Simulation summary

alpha-Al<sub>2</sub>O<sub>3</sub>, iron at an interstitial site, charge +3, spin 1/2, about Ci symmetry; DD-PBE0 on HSE06 geometries; combined contribution of all aluminum atoms to the net spin magnetisation 0.00 electrons; combined contribution of all iron atoms to the net spin magnetisation 0.99 electrons; combined contribution of all oxygen atoms to the net spin magnetisation 0.01 electrons